Computed values

rutile TiO2 in P42/mnm, (100) surface, 6.9 Å film / PBE (remark: doubtful: it includes the strain energy of another functional's geometry) / γ<sub>surf</sub> 0.7 J/m^2 [experimental value: TiO2 (rutile, P42/mnm): mean surface energy 2.2 J/m² (calorimetry)]
alpha-zinc diphosphide(001) surface in P4<sub>3</sub>2<sub>1</sub>2, #96, d<sub>slab</sub> = 13.8 Å / PBE (remark: doubtful: it includes the strain energy of another functional's geometry) / γ<sub>surf</sub> 0.5 J/m^2